compound  system  theory  remark  result
slab model of the orthorhombic Pca21 Hf$_{0.5}$Zr$_{0.5}$O$_2$ (110) surface (free-standing, 4 cation layers)  polar axis along c, alternating Hf and Zr planes, clean surfaces  r2SCAN+rVV10  not checked against measurements  average Bader charge on the cations of cation plane 1, counting inwards from the surface (mean of the two sides) 2.58 e; average Bader charge on the cations of cation plane 2, counting inwards from the surface (mean of the two sides) 2.65 e
hydroxyl-terminated MgO(111) with 13.1 bridging OH groups per square nanometer  N atom (in C6H18HfN3; bonded to 2 C and Hf; accepting an H bond from O; one of 3 alike) of the adsorbed product of the step O-H* + Hf(NMe2)4 → O-Hf(NMe2)3* + HNMe2, coverage 1.09 × 10¹⁴ cm⁻²  PBEsol ΔSCF on r2SCAN+rVV10 geometries  not checked against measurements; the product may have lower forms  core-level shift (CLS) of N 1s referenced to the N atom with 2 C and one Hf as nearest neighbors in an isolated Hf(NMe2)4 molecule -2.64 eV
AlCpCl adsorbed on Al/Co-terminated CoAl(110)  -  r2SCAN+rVV10//rev-vdW-DF2  the same calculation in rev-vdW-DF2 missed its lab check; the slab's lower magnetic state isn't used  reaction energy to form it from solid aluminum and gaseous CH$_4$, HCl and H$_2$ 2.10 eV
La+Nb co-substituted HfO$_2$ with the tetragonal P42/nmc structure (cation-site fractions: 12.5% La, 12.5% Nb)  σ = 0, single SQS configuration, Hf$_{24}$La$_4$Nb$_4$O$_{64}$  HSE06 on r2SCAN+rVV10 geometries  the same calculation in r2SCAN+rVV10 missed its lab check  ΔE vs. Pca2_1 -32.8 meV per formula unit
(101)-oriented α-cristobalite SiO$_2$ with a single-silanol surface concentration of 4.9 × 10¹⁴ cm⁻²  Si atom (in H4NSi; bonded to 2 H and N, and to O of the surface) of the adsorbed product of the step O-SiH2(NEt2)* + NH3 → O-SiH2(NH2)* + HNEt2 (earlier: SiH2(NEt2)2 binds at O-H and loses NEt2 as HNEt2), coverage 0.61 × 10¹⁴ cm⁻²  r2SCAN ΔSCF on r2SCAN+rVV10 geometries  its lab check passed, but had no case like this; the product may have lower forms  BE(Si 2p3/2) relative to E$_{vac}$ of the surface prior to adsorption (single-line experimental calibration) 107.68 eV; XPS chemical shift of Si 2p3/2 from the substrate component -0.96 eV; initial-state contribution to the Si 2p3/2 core-level shift relative to the substrate peak -1.03 eV; Si 2p3/2 XPS shift due to final-state effects, measured from the substrate's own peak 0.07 eV
the reaction CH2N* → CH2* + N* on Co(0001)  -  RPBE//rev-vdW-DF2  not checked against measurements  reaction energy with each species adsorbed separately 0.38 eV
amorphous Al$_2$O$_3$ with 7.2 F/nm²  reaction Al(py)* + pyridine(g) → Al(py)2* (py = pyridine) at a top Al atom (originally bonded to 2 O and 2 F), cell area 1.11 nm²  rev-vdW-DF2//r2SCAN+rVV10  not checked against measurements; a state may be metastable; crowded by its periodic images; one patch of a glass that a learned potential made; the surface is metastable, as it has a lower form  ΔE$_{rxn}$ for the ligand-uptake step -0.70 eV
one additional Cl atom incorporated in an amorphous Ta$_{36}$Si$_{14}$N$_{50}$ matrix  zero-point energy omitted, average of the model structures  PBEsol on rescaled r2SCAN geometries  not checked against measurements; a most stable site has a host atom moved to another place, and a lower one may have been missed; the glass itself settled at a site, which makes this unsure; leaves out a cell with no converged saddle; for H in metallic glasses such barriers are mostly above the measured ones; a learned potential made the glass  energy barrier to diffusion E$_{diff}$ 4.22 eV